Computed values

Ru(dmpd)2 adsorbed on Ru(0001) precovered with 7.5 O per nm², 1.59 nm² cell, dmpd: 2,4-dimethylpentadienyl / rev-vdW-DF2 / shortest adsorbate-to-substrate C–Ru bond distance 2.19 Å / longest Ru-C bond length in the adsorbate 2.44 Å / longest C-C bond length in the adsorbate 1.51 Å / Ru–H bond distance in the adsorbate 1.93 Å / C–H bond distance in the adsorbate 1.16 Å